First-principles data

According to r2SCAN+rVV10, K10H(CH3)(CN2)4 [P-1] has a shear modulus μ of 13 GPa and an elastic modulus (E) of 35 GPa.

At the r2SCAN+rVV10 level, trigonal B$_{38}$LiN$_{38}$ [P$\bar{3}$, #147] shows a shear modulus μ of 100 GPa and an elastic modulus (E) of 245 GPa.

At the r2SCAN+rVV10 level, Hg5Cd11P32 [P1] shows a shear modulus μ of 30 GPa and an elastic modulus (E) of 79 GPa.

According to r2SCAN meta-GGA, hexagonal O$_{2}$PbZr$_{4}$ [P6$_{3}$/mmc, #194] has a shear modulus μ of 74 GPa and an elastic modulus (E) of 190 GPa.

According to r2SCAN+rVV10, monoclinic CdH$_{2}$O$_{4}$Pt [C2/m, #12] has a shear modulus μ of 28 GPa and an elastic modulus (E) of 79 GPa.

According to r2SCAN meta-GGA, Li2GaAlGe2 [P-4m2] has a shear modulus μ of 55 GPa and an elastic modulus (E) of 126 GPa.

At the r2SCAN+rVV10 level, monoclinic CdHg$_{2}$S$_{3}$ [Cc, #9] shows a shear modulus μ of 14 GPa and an elastic modulus (E) of 39 GPa.

At the r2SCAN meta-GGA level, tetragonal Pt$_{3}$W [I4/mmm, #139] shows a shear modulus μ of 122 GPa and an elastic modulus (E) of 324 GPa.